First-principles data

Calculations on GaCuSSe (I2_12_12_1) with DFT-r2SCAN yield a density ρ of 5.036 g/cm^3, a mean nearest-neighbor separation of 2.324 Å, a unit cell dimension a of 5.437 Å, a unit-cell parameter b of 5.476 Å, a cell length c of 10.82 Å and an avg. NN distance at the Ga site (4 neighbors) of 2.363 Å.